Calculated properties

With r²SCAN+rVV10, we obtain for the etch step CH3F(g) → CH3 (on 1 O) + F (on 1 Mg) (CH3F breaking its C-F bond) on MgO(100) (clean surface) (periodic slab with a lateral area of 1.41 nm²) a scissile F–C bond length in the transition structure of 2.00 Å and a lower bound on the wavenumber of the unstable (imaginary) mode at the TS of 537 1/cm.
Calculations on the etch step CHF3(g) → CF2 (near the surface, with no covalent bond to it) + F (on 1 Al) + H (on 1 O) (CHF3 breaking its C-F bond) on pristine α-Al2O3(0001) (lateral cell area of 1.37 nm²) with r²SCAN+rVV10 yield a F-C separation at the saddle point (bond broken in the reaction) of 1.99 Å and an ω_imag at the TS, lower bound on its absolute value of 355 1/cm.